First-principles data

At the CHGNet 0.3.0 (machine-learned potential) level, Li<sub>2</sub>TaNbO<sub>6</sub> [R3, No. 146] (under biaxial strain of +0.5% in the (11-20) plane) shows an energy relative to the unstrained structure of 0.328 meV per atom and an average of the two in-plane principal stresses (tension taken as positive) of 0.930 GPa.
At the SevenNet-0 (machine-learned potential) level, zirconium nitride (ZrN) [P6<sub>3</sub>/mmc, No. 194] (+1% [0001] uniaxial strain) shows an energy relative to the unstrained structure of 1.614 meV per atom and a uniaxial stress (tension positive) of 4.080 GPa.
According to GFN1-xTB (tight binding), Al<sub>5</sub>P<sub>3</sub>As<sub>2</sub> [I-4m2, No. 119] (under biaxial strain of -0.75% in the (110) plane) has an energy relative to the unstrained structure of 0.707 meV per atom and an average of the two in-plane principal stresses (tension taken as positive) of -0.716 GPa.
At the CHGNet 0.3.0 (machine-learned potential) level, GaAlN<sub>2</sub> [P3m1, No. 156] (under biaxial strain of +3% in the (0001) plane) shows an energy relative to the unstrained structure of 17.93 meV per atom and an average of the two in-plane principal stresses (tension taken as positive) of 8.554 GPa.
At the PET-OMat-S (machine-learned potential) level, Ca3P2 [P-3m1] (-1% uniaxial strain along [11-20]) shows an energy relative to the unstrained structure of 0.365 meV per atom and a uniaxial stress (tension positive) of -0.438 GPa.
According to PET-OMAD-S (machine-learned potential), β-tin [I4<sub>1</sub>/amd, No. 141] (-2.4% strain along the [110] axis, no transverse cell relaxation) has an energy relative to the unstrained structure of 4.386 meV per atom and a uniaxial stress (tension positive) of -2.320 GPa.
According to MACE-MPA-0 (machine-learned potential), Al2PAs [P-4m2] (+1% uniaxial strain along [110]) has an energy relative to the unstrained structure of 0.484 meV per atom and a uniaxial stress (tension positive) of 0.715 GPa.
At the GGA-PBEsol level, ScAuSi [P-6m2, No. 187] (under biaxial strain of -1.5% in the (0001) plane) shows an energy relative to the unstrained structure of 7.984 meV per atom and an average of the two in-plane principal stresses (tension taken as positive) of -5.016 GPa.
According to GGA-PBE, Li<sub>2</sub>GaAlO<sub>4</sub> [C2/m, No. 12] (under biaxial strain of +1% in the (001) plane) has an energy relative to the unstrained structure of 1.188 meV per atom and an average of the two in-plane principal stresses (tension taken as positive) of 2.356 GPa.
At the SevenNet-l3i5 (machine-learned potential) level, PtNi<sub>3</sub>Si<sub>4</sub> [Pmc2<sub>1</sub>, No. 26] (+2% [100] uniaxial strain) shows an energy relative to the unstrained structure of 1.306 meV per atom and a uniaxial stress (tension positive) of 1.669 GPa.
At the MACE-MPA-0 (machine-learned potential) level, Ag<sub>2</sub>PdSn [Pm, No. 6] (+1.6% strain along the [100] axis, no transverse cell relaxation) shows an energy relative to the unstrained structure of 1.424 meV per atom and a uniaxial stress (tension positive) of 1.512 GPa.
At the LDA level, Mg<sub>6</sub>CdZnSe<sub>8</sub> [Cmmm, No. 65] (under biaxial strain of -1% in the (100) plane) shows an energy relative to the unstrained structure of 2.001 meV per atom and an average of the two in-plane principal stresses (tension taken as positive) of -1.551 GPa.
According to rev-vdW-DF2, boron nitride (BN) [P-6m2, No. 187] (under biaxial strain of +1.6% in the (0001) plane) has an energy relative to the unstrained structure of 14.50 meV per atom and an average of the two in-plane principal stresses (tension taken as positive) of 16.13 GPa.
According to PET-OMAD-S (machine-learned potential), Ge9Si [R3m] (-2.4% biaxial strain in the (0001) plane) has an energy relative to the unstrained structure of 12.93 meV per atom and an average of the two in-plane principal stresses (tension taken as positive) of -3.913 GPa.
According to r²SCAN, silver perrhenate (AgReO<sub>4</sub>) [I4<sub>1</sub>/a, No. 88] (+3.6% equibiaxial strain in (100), other strain components zero) has an energy relative to the unstrained structure of 9.846 meV per atom and an average of the two in-plane principal stresses (tension taken as positive) of 3.192 GPa.
At the optB88-vdW level, Ga2TiO5 [C2/c] (+0.8% uniaxial strain along [010]) shows an energy relative to the unstrained structure of 0.440 meV per atom and a uniaxial stress (tension positive) of 1.683 GPa.
According to GGA-PBEsol, In6Se7 [P21/m] (+1.6% uniaxial strain along [010]) has an energy relative to the unstrained structure of 1.152 meV per atom and a uniaxial stress (tension positive) of 0.915 GPa.
At the LDA level, SnTiS<sub>2</sub>Se<sub>2</sub> [P3m1, No. 156] (under biaxial strain of -0.5% in the (0001) plane) shows an energy relative to the unstrained structure of 0.649 meV per atom and an average of the two in-plane principal stresses (tension taken as positive) of -0.733 GPa.
At the TPSS level, Zn<sub>4</sub>S<sub>2</sub>SeTe [Pmm2, No. 25] (under biaxial strain of -3% in the (010) plane) shows an energy relative to the unstrained structure of 20.66 meV per atom and an average of the two in-plane principal stresses (tension taken as positive) of -3.506 GPa.
According to GGA-PBE, W<sub>3</sub>TlO<sub>9</sub> [P6mm, No. 183] (-3.6% equibiaxial strain in (10-10), other strain components zero) (remark: doubtful) has an energy relative to the unstrained structure of 62.34 meV per atom.
According to MACE-MPA-0 (machine-learned potential), ZrNb<sub>5</sub> [P2/m, No. 10] (+1.5% [010] uniaxial strain) has an energy relative to the unstrained structure of 0.565 meV per atom and a uniaxial stress (tension positive) of 0.601 GPa.
According to MS2, an atomically thin sheet of antimony (Sb) (ε<sub>biax</sub> = -1% in plane) has an energy relative to the unstrained structure of 2.381 meV per atom and a mean in-plane 2D stress (positive = tensile) of -0.769 N/m.
According to PET-OMAD-S (machine-learned potential), TaNbAsP [Cm, No. 8] (+1.5% [010] uniaxial strain) has an energy relative to the unstrained structure of 2.247 meV per atom and a uniaxial stress (tension positive) of 2.887 GPa.
At the PBE+D3(BJ) level, 1T-tin diselenide (+0.75% [11-20] uniaxial strain) shows an energy relative to the unstrained structure of 0.386 meV per atom and a uniaxial stress (tension positive) of 0.644 GPa.
At the PET-MAD-S 1.6 (machine-learned potential) level, PbSnSSe [R3m, No. 160] (+2% equibiaxial strain in (0001), other strain components zero) shows an energy relative to the unstrained structure of 7.143 meV per atom and an average of the two in-plane principal stresses (tension taken as positive) of 1.996 GPa.
According to GGA-PBEsol, KFeTe<sub>2</sub> [C2/c, No. 15] (under biaxial strain of +3% in the (010) plane) (remark: doubtful: it includes the strain energy of another functional's geometry) has an energy relative to the unstrained structure of 16.95 meV per atom.
According to SevenNet-l3i5 (machine-learned potential), CsCu<sub>2</sub>Cl<sub>3</sub> [Cmcm, No. 63] (under biaxial strain of +1.5% in the (001) plane) has an energy relative to the unstrained structure of 0.526 meV per atom and an average of the two in-plane principal stresses (tension taken as positive) of 0.205 GPa.
According to SevenNet-0 (machine-learned potential), SnSi<sub>3</sub> [P-4m2, No. 115] (+2% equibiaxial strain in (110), other strain components zero) has an energy relative to the unstrained structure of 8.227 meV per atom and an average of the two in-plane principal stresses (tension taken as positive) of 2.741 GPa.
According to MEAM (force field), CoPd [C2/m] (+1% biaxial strain in the (100) plane) has an energy relative to the unstrained structure of 4.062 meV per atom and an average of the two in-plane principal stresses (tension taken as positive) of 4.881 GPa.
According to rev-vdW-DF2, Mo4SSeTe6 [P3m1, trigonal] (under uniaxial strain of +2.25% in the [11-20] direction, other dimensions fixed) has an energy relative to the unstrained structure of 4.539 meV per atom and a uniaxial stress (tension positive) of 2.813 GPa.
At the SevenNet-l3i5 (machine-learned potential) level, Cu3S2Se [P-6m2] (-4.5% biaxial strain in the (0001) plane, other dimensions held) shows an energy relative to the unstrained structure of 53.83 meV per atom and an average of the two in-plane principal stresses (tension taken as positive) of -12.14 GPa.
At the GGA-PBE level, silica (SiO<sub>2</sub>) [I-4, No. 82] (under biaxial strain of +0.75% in the (110) plane) shows an energy relative to the unstrained structure of 0.103 meV per atom and an average of the two in-plane principal stresses (tension taken as positive) of 0.451 GPa.